Calculated properties

A recoiling In atom in InGaAs2 (CuAu-ordered zinc blende, PKA bonded to 4 As, 144-atom supercell, 0 K, recoil along [-0.52 -0.3 1], 24° from the nearest bond direction, impact parameter 1.1 Å to the As atom 2.4 Å ahead, single trajectory at E_PKA = 17.2 eV) was studied in RPBE on r2SCAN geometries (remark: not checked against measurements), where its stored energy of the relaxed damage equals 4.36 eV.